Computed values

When HfZr2TiO8 in Pm (+1.2% shear strain between [010] and [100]) is calculated with HSE, the theoretical energy gap is 3.9 eV.

When ReMo2NbS8 in P-6m2 is calculated with PBE+D3(BJ), the density of states N(E) averaged over approximately EF ± 0.4 eV is 0.397 states/eV per atom, the spin polarization near EF is 8.94 % and the maximum local spin moment is 0.335 μB.

We ran GGA-PBEsol on ordered CuIn0.75Ga0.25O2 in P-3m1 and found that its lattice parameter a is 3.214 Å, its c-axis lattice parameter is 23.05 Å, its theoretical density is 6.412 g/cm^3 and its average nearest-neighbour interatomic distance is 1.904 Å.

We ran GGA-PBEsol on SnCdCu2O4 in P-3m1 ((0001) plane strained biaxially by +1.5%) and found that its lattice parameter a is 3.463 Å, its c-axis lattice parameter is 11.36 Å, its theoretical density is 5.944 g/cm^3, its average nearest-neighbour interatomic distance is 1.900 Å, its shortest center-to-vertex distance in the O coordination polyhedron is 1.751 Å and its maximum distance from O to its first-shell neighbors is 1.843 Å.